At the r2SCAN+rVV10 level, Ag3Sn5Bi2 (P3m1) shows a mean atomic volume of 29.1 Å^3/atom.